Within PBEsol, Hf<sub>2</sub>ZrN (Cmmm) (-1.2% uniaxial strain along [010]) is found to have a density of states within about 0.2 eV of the Fermi level of 0.434 states/eV per atom, a mean Fermi velocity of 4.040 10⁵ m/s, an energy relative to the unstrained cell of 1.585 meV/atom and a uniaxial stress, positive in tension of -2.533 GPa.